Bi substituting for Sn (site 3 of 3) in Ni5Sn7 (I4mm) (1 in 21) was studied in SG4, where its DOS within ~0.4 eV of EF equals 0.465 states/eV per atom.

Within LDA+U, VScYAsO8 (I-4m2, #119) is found to have a CBM effective mass of 2.36 m₀.

A (100)-oriented film of Pt2MnZr (about 8 Å thick, with iron in place of the outermost manganese) was studied in HSE06 hybrid DFT, where its DOS within ~0.2 eV of EF equals 0.334 states/eV per atom, its electron spin polarization in an energy window around EF equals 8.68 % and its largest local spin magnetic moment μ_spin equals 4.191 μB.

An isolated sheet of MnMg2I6 was studied in vdW-DF-C09, where its E_vac − E_VBM equals 5.9 eV.

Within r2SCAN meta-GGA, Si substituting for P in AlInPAs (P-4m2, #115) (1-in-8 replacement) is found to have a unit-cell parameter a of 4.078 Å, a unit-cell parameter c of 11.72 Å, an average nearest-neighbor distance at the 4-coordinate dopant site of 2.515 Å and a change in cell volume per atom of 0.673 %.

The (101) facet of Al4Ir5Mo (P4/mmm, #123) (11.4 Å thick film) was studied in PET-MAD-S 1.6 (machine-learned potential), where its surface energy equals 2.9 J/m2.

Within HSE06 hybrid DFT, the (110) facet of Pt4La3Ge2 (C2/m, #12) (8.0 Å thick film) is found to have a calculated bandgap of 0.0 eV.

A neutral Au-on-Sc antisite defect (14-fold site) in Au2Sc3Mg (P4/mmm, #123) (supercell size: 54 atoms) was studied in rMS-RPBEl, where its DOS within ~0.4 eV of EF equals 0.717 states/eV per atom.

Within DFT (PBEsol), AlCrTi4C2 (P-6m2, #187) is found to have a DOS within ~0.4 eV of EF of 0.576 states/eV per atom, an electron spin polarization in an energy window around EF of 16.75 % and a largest local spin magnetic moment μ_spin of 2.222 μB.

Within r2SCAN+rVV10, a neutral Pd-on-Pt antisite defect (site 2 of 5) in PdPt14Mn (P4/mmm, #123) (supercell size: 32 atoms) is found to have a DOS within ~0.4 eV of EF of 1.221 states/eV per atom, an electron spin polarization in an energy window around EF of 3.02 %, a total magnetization of the cell of 12.57 μB and a largest local spin magnetic moment μ_spin of 4.164 μB.

In substituting for Pd (11-fold site) in Pd2Si (P31m, #157) (1-in-18 replacement) was studied in MACE-MPA-0 (machine-learned potential), where its substitution energy E_sub equals 1.4 eV.

The (001) facet of Sc3Se (Cmcm, #63) (12.7 Å thick film) was studied in vdW-DF3-opt2, where its calculated bandgap equals 0.0 eV.

RhMnTiGe (F-43m, #216) was studied in BLYP (remark: doubtful: it includes the strain energy of another functional's geometry), where its enthalpy of formation equals -0.3 eV/atom.

Ag4SiGeS6 (Cm, #8) was studied in HSE06 hybrid DFT, where its energy at which optical absorption first reaches 10 per micrometre equals 3.006 eV, its R at 589 nm equals 19.01 %, its n at 589 nm equals 2.546, its extinction coefficient at 589 nm equals 0.000, its n at 193 nm equals 2.421 and its extinction coefficient at 193 nm equals 1.364.

Within SG4, NbTi5ZrN7 (Cm, #8) is found to have a DOS within ~0.4 eV of EF of 0.424 states/eV per atom.

Within MACE-MPA-0 (machine-learned potential), the (110) facet of post-perovskite IrCaO3 (12.1 Å thick film) is found to have a surface energy of 1.5 J/m2.

The (10-10) facet of SnCdRb2Cl6 (R-3, #148) (8.7 Å thick film) was studied in DFT (PBEsol), where its surface energy equals 0.1 J/m2.

The (100) facet of CdKAs (P4/nmm, #129) (11.3 Å thick film) was studied in DFT-LDA (remark: doubtful: it includes the strain energy of another functional's geometry), where its surface energy equals 0.5 J/m2.

Within HISS, the (110) facet of LaCa3Ge2 (Pmc21, #26) (12.7 Å thick film) is found to have a DOS within ~0.2 eV of EF of 0.357 states/eV per atom.

Within r2SCAN meta-GGA, As substituting for Si (site 2 of 2) in 4H-SiC (P63mc) (1 in 16) is found to have a unit-cell parameter a of 3.091 Å, a unit-cell parameter c of 10.08 Å, an average nearest-neighbor distance at the 4-coordinate dopant site of 1.940 Å and a change in cell volume per atom of 0.931 %.

GaPt6Cr (P4/mmm, #123) was studied in PBEsol+DMFT, where its largest persistent d-electron local moment in the paramagnet equals 3.509 μB and its largest equal-time local magnetic moment of any d shell equals 3.760 μB.

Al8Ti (I4/mmm, #139) was studied in r2SCAN meta-GGA, where its DOS within ~0.2 eV of EF equals 0.526 states/eV per atom.

A (0001) film of Pd3Cu (about 9 Å thick, with Zn for the outermost Cu) was studied in DFT (PBEsol), where its workfunction equals 5.1 eV.

Within r2SCAN meta-GGA, a neutral Al-on-Co antisite defect in Al3AgCo2 (P4/mmm, #123) (supercell size: 24 atoms) is found to have an average outward displacement of the defect's nearest neighbors of 0.108 Å and a largest displacement of a host atom of 0.150 Å.

A neutral vacancy on the Ir sublattice in Rh3IrCa2 (R-3m, #166) (supercell size: 24 atoms) was studied in r2SCAN meta-GGA (remark: doubtful: the average over energy may be far from the value at the Fermi level itself, and can even change the other way), where its DOS within ~0.4 eV of EF equals 0.907 states/eV per atom.

Within rev-vdW-DF2, a neutral vacancy on the Hf sublattice (site 1 of 3) in Zr3Hf3CN5 (P3m1, #156) (supercell size: 36 atoms, reference: pure elements) (remark: doubtful: it includes the strain energy of another functional's geometry) is found to have a formation enthalpy of 3.6 eV.

A neutral vacancy on the W sublattice (site 3 of 3) in W3NbSe6Te2 (Pm, #6) (supercell size: 24 atoms) was studied in HSE06 hybrid DFT (remark: doubtful: the cells may differ in a second way, such as a distortion that only some of them made, so their differences needn't come from the stated change), where its DOS within ~0.4 eV of EF equals 0.280 states/eV per atom.

Fe2AsPSe2 (P21, #4) was studied in MACE-MPA-0 (machine-learned potential), where its volume per atom equals 15 A^3/atom.

A neutral vacancy on the Mo sublattice (site 5 of 5) in PtMo12Si3 (Pmmm, #47) (supercell size: 32 atoms) was studied in r2SCAN meta-GGA, where its DOS within ~0.4 eV of EF equals 0.583 states/eV per atom.

Within SCAN0, O substituting for F in KBrF4 (I4/mcm, #140) (1-in-16 replacement) (remark: doubtful) is found to have a calculated largest eigenvalue gap in the neighborhood of the Fermi level of 3.821 eV.

Within HSE06 hybrid DFT, Zn2Pd3O8 (C2/m, #12) is found to have a unit-cell parameter a of 9.789 Å, a b lattice parameter of 5.903 Å, a unit-cell parameter c of 5.152 Å, a ρ_calc of 6.586 g/cm^3, a ⟨dNN⟩ of 1.969 Å and a conventional-cell β of 101.8 degrees.

Within DFT (PBEsol), a neutral H interstitial in Tl3RbI4 (Cmmm, #65) (supercell size: 32 atoms) is found to have a total magnetization of the cell of 1 μB.